Computed values

Within r2SCAN, an In atom (bonded to 5 O; 3.62 Å from the defect) at an O vacancy holding two H (charge 0; as two H on metals; the missing O was bonded to 2 In and 1 Ga; nearest metals Ga at 1.9 Å, In at 2.0 Å, In at 2.1 Å, In at 3.4 Å and In at 3.8 Å) in indium gallium oxide (amorphous, 2 In per 1 Ga) (remark: such values missed their lab check, which had only other elements; a learned potential made the glass; the structure isn't a minimum in HSE06; includes a lasting rearrangement of the glass) is found to have a ¹¹⁵In quadrupole coupling C_Q (eQV_zz/h) of 281 MHz and a quadrupolar asymmetry parameter ηQ of 0.31.
Within rev-vdW-DF2, a Ni(CO)4 adsorbate on Si-terminated NiSi2(111) bearing 5.2 H atoms nm⁻² (surface cell area 1.15 nm²) (remark: this method missed its lab check on clean surfaces; an adsorbed state may be short-lived) is found to have an E_ads (negative if bound) of -0.37 eV and a change in adsorption energy relative to the clean surface (positive = weaker binding) of 0.00 eV.
Within ωB97M-V/SMD//B3LYP-D4, aqueous-phase Si–H hydrolysis by H2O in the SiH(SiH3)2-H cluster model of Si (extra explicit H2O: 6, medium: pure water, mechanism: associative) (remark: this method missed its lab check) is found to have a ΔE_elec of the reactant complex vs. separated reactants of -20.3 kJ/mol, an electronic energy of the first transition structure (Si–O formation accompanied by 2 H transfers) measured from the reactants at infinite separation of 67.3 kJ/mol, a relative electronic energy of the adduct intermediate (separated reactants set to zero) of 58.3 kJ/mol, an electronic energy of the second transition state relative to the separated reactants (Si-H breaks and 2 H transfers) of 80.6 kJ/mol and a ΔEel(separated reactants → product complex) of -43.2 kJ/mol.
phenol adsorbed on Si(111), with one H on each top Si atom (coverage 0.87 per nm², intact) was studied in RPBE-D3//r²SCAN+rVV10 (remark: not checked against measurements), where its adsorption energy E_ads (negative = exothermic) equals -0.38 eV.
O on a lattice site adjacent to O on a lattice site in cubic diamond (carbon) (charge -1, Cs but nearly C2h symmetry) was studied in HSE06 at r²SCAN's lattice, where its mean bond length d_O–C over 2 bonds of the defect O that forms the shortest single O–C contact equals 1.367 Å and its mean bond length d_O–C over 2 bonds of the defect O whose shortest bond to C is the longer of the two equals 1.381 Å.
titanium aluminide (P4/mmm, no. 123) (L1₀, in-plane biaxial tension on (110) with εxx = εyy and σzz = 0, z normal to the plane) was studied in RPBE (remark: not checked against measurements; in r2SCAN an instability sets in before the peak), where its theoretical biaxial strength at the first true-stress peak equals 19.9 GPa and its engineering strain at the ideal biaxial strength equals 22 %.
The reaction Ga-O + H2O → Ga-OH + H-O of one molecule with one Ga-O bond in amorphous phase of InGaZnO4 (one reaction site chosen for a low transition state: 1.91 Å bond, attacked Ga 5-fold coordinated by O, leaving O linked to 2 Ga and 1 In, making angles of 104° and 105° with the bond) was studied in r²SCAN+rVV10 (remark: barely checked against measurements; a learned potential made the glass; other bonds change too; probably about 0.2 eV too low, to judge by coupled cluster on molecules; the search is unsure in glasses with a metal; a higher saddle may lie on the way), where its barrier height ΔE‡ relative to the infinitely separated molecule and glass equals -0.34 eV.
A Si atom (bonded to 3 H and N; one of 2 alike) of intact adsorbed trisilylamine on clean monoclinic HfO2(001) surface (surface concentration Γ = 0.95 nm⁻²) was studied in r²SCAN ΔSCF on r²SCAN+rVV10 geometries (remark: not checked against measurements; the surface is metastable, as it has a lower form; at best metastable, as a reacted form is lower; a bond of the surface opens), where its ΔEB(Si 2p3/2) relative to gaseous SiH3(NSi2H6) (reference Si bound to 3 H and N) equals -0.56 eV, its ground-state (initial-state) contribution to the Si 2p3/2 CLS relative to Si bonded to 3 H and N in gas-phase SiH3(NSi2H6) equals 0.34 eV and its Si 2p3/2 core-level shift, final-state (screening) term, referenced to Si bound to 3 H and N in gaseous SiH3(NSi2H6) equals -0.90 eV.
Within ωB97X-D3(BJ), the gas-phase oxidative addition Pt(CH3)2(CO)2 + GeH4 → PtH(GeH3)(CH3)2(CO)2 is found to have a Pt Hirshfeld charge (product) of 0.32 e.
Within ωB97M-V/SMD//B3LYP-D4, the third intermediate in the aqueous oxidation of the Ge-Si bond of Ge(OH)3-SiH3 (a cluster model of SiGe) by peracetic acid with HF (3 further explicit waters, etchant at 1 mol/L, its parts already together, multistep oxidation; at this point: with the bond whole) is found to have a Ge–Si(leaving group) Wiberg bond index of 0.79, an IAO charge on the central Ge atom of 1.20 e and a q_IAO(leaving Si) of 0.71 e.
the breaking of the silicon-silicon bond in SiF3-Si(OH)3 (a molecular model of silicon) by HF under aqueous conditions (3 added explicit waters, c(etchant) = 1 mol/L, along the associative path) was studied in ωB97M-V/SMD//B3LYP-D4 (remark: this method missed its lab check), where its gas-phase electronic contribution to the activation free energy at 25 °C equals 122.6 kJ/mol, its implicit solvation contribution to the free energy barrier at 25 °C equals -42.9 kJ/mol, its zero-point vibrational energy (ZPVE) contribution to the Gibbs energy of activation at 25 °C equals -1.6 kJ/mol, its thermal enthalpy contribution to the Gibbs free energy of activation at 25 °C equals -1.2 kJ/mol and its entropic barrier −TΔS‡ at 25 °C equals 1.7 kJ/mol.
Within RPBE on rescaled r²SCAN geometries, a freestanding [110]-oriented nanowire, 1.07 nm in diameter, of zirconium nitride (Fm-3m, no. 225) (24-atom Zr12N12 repeat unit) (remark: not checked against measurements) is found to have an excess energy with respect to bulk at 0 K of 0.578 eV atom⁻¹ and an excess energy normalized by the nominal surface area at 0 K of 2.02 J m-2.